Calculated properties

Compound  Symmetry  System  Functional  Remark  Result
ε-titanium monoxide  -  -  LAK  -  density of states within about 0.2 eV of the Fermi energy 0.088 states/eV per atom
rhombohedral Na2ZrTeO6  R-3  -  DFT (PBEsol)  doubtful  Debye temperature derived from elastic moduli 555.2 K
PtLi7  Fm-3m  +2% biaxial strain in the (001) plane  MACE-MPA-0 (machine-learned potential)  -  E(ε) − E(0) 0.346 meV/atom; average in-plane stress (tensile positive) 0.135 GPa
trigonal Sn2TeO6  P-31m  -  HSE06+D3(BJ)  -  theoretical minimum direct energy gap 3.096 eV
orthorhombic TiCu3Al  Cmcm  -  MACE-MPA-0 (machine-learned potential)  -  ΔH_f -0.23 eV/atom
V2GaC MAX phase  -  +1% uniaxial strain along [1-100]  MS-B86bl  -  density of states within about 0.2 eV of the Fermi energy 0.571 states/eV per atom
orthorhombic MnFe3Al2  Cmmm  -  DFT (PBEsol)  -  net spin moment 0.26 μB per atom
rhombohedral ordered Mg0.5Zn0.5Se  R3m  -  GW (G0W0 from HSE06)  -  theoretical energy gap 3.37 eV